Computed values

Compound  Symmetry  System  Theory  Result
Ge$_4$Si$_5$C$_5$  Cm, No. 8  -1.2% [100] uniaxial strain  GFN1-xTB (tight binding)  volume 14.7 Å³/atom
HfZr$_2$TaMo$_2$  Imm2, No. 44  +3% isotropic strain within the (001) plane  LDA (VWN)  density of states within about 0.2 eV of the Fermi level 1.090 states/eV per atom